| Formula | System | Method | Remark | Standard deviation over sites of the formation energy (charge -1) [eV] |
|---|---|---|---|---|
| Cl_i in amorphous InGaZnO4 with a low mass density of 5.53 g/cm³ | EF − E_CBM = 0, Δμ = 0 with respect to ½Cl2 | DD-PBE0 | a learned potential made the glass; not checked against measurements | 0.32 |